Computed values

We ran DFT-HSE06 on TlCoF6 (Fm-3m) and found that its E_form is -2.03 eV atom⁻¹.
We ran r2SCANh on RhInS3 (R-3, No. 148) and found that its E_form is -0.70 eV atom⁻¹.
In experiments on Ir3Si (I4/mcm), the formation enthalpy is -36.7 kcal/mol (298 K). When Ir3Si (P4/mbm, No. 127) is calculated with DFT-r2SCAN, the E_form is -0.39 eV atom⁻¹.
When AlTc2Ti (Fm-3m, No. 225) is calculated with DFT-r2SCAN, the E_form is -0.41 eV atom⁻¹.
We ran r2SCAN+U on Cr5F13 (C2/m, No. 12) and found that its E_form is -2.89 eV atom⁻¹.
When LiNaGeS3 (Cc, No. 9) is calculated with r2SCAN+rVV10, the E_form is -0.99 eV atom⁻¹.
We ran DFT-r2SCAN on RuInSr2O6 (P42/n, No. 86) and found that its E_form is -2.22 eV atom⁻¹.
We ran DFT-r2SCAN on Ni5YGe2Si (Cmcm, No. 63) and found that its E_form is -0.54 eV atom⁻¹.
When ZnHfN2 (P3m1) is calculated with r2SCAN+rVV10, the E_form is -1.23 eV atom⁻¹.
When Ta4GeTe2 (I4/mmm, No. 139) is calculated with DFT-PBE, the E_form is -0.15 eV atom⁻¹.
We ran DFT-r2SCAN on ZnBaSb2 (P4/nmm, No. 129) and found that its E_form is -0.75 eV atom⁻¹.
When Mo3B2 (P4/mbm, No. 127) is calculated with DFT-r2SCAN, the E_form is -0.40 eV atom⁻¹.
When YAu2Be2 (I4/mmm) (no spin) is calculated with DFT-PBE, the E_form is -0.45 eV atom⁻¹.
When CuLiO2 (R-3m, No. 166) is calculated with DFT-HSE06, the E_form is -1.06 eV atom⁻¹.
When Be18Co2Cr2Mo (Fd-3m, No. 227) (spin polarization neglected) is calculated with DFT-r2SCAN, the E_form is -0.03 eV atom⁻¹.
We ran DFT-r2SCAN on arsenic(V) chloride (AsCl5) (P-43m, No. 215) and found that its E_form is -0.55 eV atom⁻¹.